Heusler SnNi2Li by r²SCAN => energy of formation -0.22 eV per atom
Sn3ZrBa4P4Cl4, freestanding sheet by SevenNet-l3i5 (machine-learned potential) => energy of formation -1.17 eV per atom
Hg3S2Se [I-4m2] by SevenNet-0 (machine-learned potential) => energy of formation -0.15 eV per atom
SiGeCO2 [C2221] by LDA (remark: doubtful: it includes the strain energy of another functional's geometry) => energy of formation -1.28 eV per atom
BiYTe3 [R3m] by PBE+D3(BJ) => energy of formation -0.80 eV per atom
ordered InSb0.25P0.75 [P-43m] by r²SCAN => energy of formation -0.30 eV per atom
PbSO3 [P21/m] by LAK (remark: doubtful: it includes the strain energy of another functional's geometry) => energy of formation -1.58 eV per atom [observed: PbSO3 (phase not stated): formation enthalpy = -669.9 kJ/mol (298 K)]
Cd2SnO4 [Pbam] by PBE+D3 (remark: doubtful: it includes the strain energy of another functional's geometry) => energy of formation -1.32 eV per atom
ordered Hf0.5Zr0.25Ti0.25N [Pmmm] by PBE (remark: doubtful: it includes the strain energy of another functional's geometry) => energy of formation -1.85 eV per atom
TiHf2C3 [Cmmm] by r²SCAN => energy of formation -1.06 eV per atom
ordered WTe1.5S0.5 [Cm] by r2SCAN+rVV10 => energy of formation -0.28 eV per atom
SnGeS2Se2 [C2/m], sheet, 1 layer by LDA => energy of formation -0.25 eV per atom
Hf3Zr2 [C2/m] by PET-OMat-S (machine-learned potential) => energy of formation 0.00 eV per atom
ordered ZnSi0.5Ge0.5P2 [I-4] by LDA => energy of formation -0.28 eV per atom
beta-niobium hemicarbide by optB88-vdW => energy of formation -0.57 eV per atom [observed: Nb2C (α, orthorhombic): formation enthalpy = -186.3 kJ/mol]
CaCuP [P63/mmc] by PBEsol => energy of formation -0.90 eV per atom